Simulation summary

With rev-vdW-DF2, we obtain for Ti(CH3NCH2)(N(CH3)2) adsorbed on Al-terminated Al3Ti(110) precovered with 8.6 C per nm² (1.4 nm² cell) (remark: the surface itself rearranges; the layer rearranges into a higher form than its reference, and a lower one may exist; the layer has a lower arrangement that the search missed; may include a further rebuilding of the surface) a nearest surface Al distance from adsorbate Ti of 2.58 Å, a nearest surface Al distance from adsorbate C of 2.04 Å, a nearest surface Al distance from adsorbate N of 1.93 Å, a longest Ti–N bond in the adsorbed species of 2.23 Å and a longest C–N bond in the adsorbed species of 1.49 Å.